DFT results

| Formula | Space group | Theory | Theoretical density [g/cc] | Energy relative to competing phases [meV atom⁻¹] | Cohesive energy [eV atom⁻¹] |
|---|---|---|---|---|---|
| NaCdSb3O6 | #143 | r²SCAN | 4.53 | 215 | 3.71 |